Mn2Pd8As (P4/mmm) was studied in r2SCAN, where its manganese electric field gradient (V$_{zz}$) equals -0.18 ×10²¹ V/m², its EFG asymmetry (Mn) equals 0.00, its Mn quadrupolar coupling magnitude equals 1.41 MHz, its highest Mn NQR frequency equals 0.423 MHz, its arsenic electric field gradient (V$_{zz}$) equals 2.20 ×10²¹ V/m² and its EFG asymmetry (As) equals 0.00.
tetragonal intermetallic CaMg$_{2}$Ga$_{2}$ (I4/mmm) was studied in r2SCAN, where its D(E$_{F}$) equals 0.47 per eV per atom.
Within r2SCAN, orthorhombic intermetallic NiCu$_{5}$Zn$_{6}$ (Immm) is found to have a wavelength of the reflectance dip of 440 nm and a reflectivity at the dip wavelength of 31 %.
orthorhombic intermetallic Ca$_{2}$Pt$_{4}$Ga$_{3}$ (Cmce) was studied in r2SCAN, where its perceptual lightness L* equals 80, its CIELAB a* equals 1, its CIELAB yellow-blue coordinate b* equals 8 and its chroma C* equals 8.
Within r2SCAN, samsonite (MnAg$_{4}$Sb$_{2}$S$_{6}$) is found to have a compression modulus of 44 GPa.
Within HSE06, monoclinic rubidium thorium plutonium sulfide (Rb$_{3}$ThPu$_{2}$S$_{6}$) (C2/m) is found to have a calculated minimum vertical gap between the valence and conduction bands of 0.37 eV.
Within r2SCAN+rVV10, triclinic silver gold bromide (Ag$_{3}$Au$_{2}$Br$_{8}$) (P$\bar{1}$) is found to have a D(E$_{F}$) of 0.28 per eV per atom.
monoclinic intermetallic ZrTa$_{5}$Ru$_{6}$ (P2/m) was studied in r2SCAN, where its Zr 4d orbital occupancy per atom equals 3.0, its centroid of the occupied Zr 4d PDOS (E$_{F}$ = 0) equals -3.38 eV, its Ta 5d orbital occupancy per atom equals 3.8, its centroid of the occupied Ta 5d PDOS (E$_{F}$ = 0) equals -3.19 eV, its Ru 4d orbital occupancy per atom equals 7.3 and its centroid of the occupied Ru 4d PDOS (E$_{F}$ = 0) equals -3.20 eV.